Crystal, System, Method, Remark, Result
"Si(111), with one H on each top Si atom, after 7.8 exchanges per nm² of H for Cl", "one impact of a neutral 50 eV Ar atom, incident along the normal, on a line that passes 1.72 Å from Cl 2.1 Å above the top and 1.72 Å from Si at the top, slab at 0 K, depths below the host's highest atom, negative above it", r2SCAN molecular dynamics, "one trajectory, not a mean", E_kin of the slab at 27.2 fs 4.95 eV; E_kin of the slab at 31.9 fs 5.85 eV; E_kin of the slab at 61.5 fs 9.67 eV; E_kin of the slab at 161.5 fs 13.63 eV; E_kin of the slab at 368.5 fs 10.74 eV; E_kin of the slab at 614.5 fs 7.39 eV
"hydroxylated monoclinic HfO2(-111), with 2.3 terminal OH and 2.3 bridging OH per nm², after 3.1 exchanges per nm² of OH for Cl", "one impact of a neutral 50 eV Ar atom, incident along the normal, aimed at a point 0.1 Å from the highest Hf atom, on a line that passes 1.87 Å from O at the top and 0.10 Å from Hf 1.0 Å below the top, slab at 0 K, depths below the host's highest atom, negative above it", r2SCAN molecular dynamics, "the pseudopotentials make the closest collision's repulsion too high; the total energy wasn't well conserved; one trajectory, not a mean", E_kin of the slab at 0.8 fs 0.00 eV; E_kin of the slab at 5 fs 0.00 eV; E_kin of the slab at 9.2 fs 0.00 eV; E_kin of the slab at 13.4 fs 0.02 eV; E_kin of the slab at 17.7 fs 0.18 eV; E_kin of the slab at 23.6 fs 5.00 eV